[r2SCAN+rVV10] single Co adatom on monolayer h-BN: adatom–B bond length (shortest) at the lowest-barrier diffusion transition state = 2.13 angstrom, vertical distance above the clean surface's outermost atom at the saddle of the minimum-barrier hop = 2.09 angstrom, Bader charge at the transition state of the lowest-barrier hop = 0.10 e, absolute Hirshfeld spin moment of the adatom at the saddle point of the easiest hop = 2.81 Bohr magnetons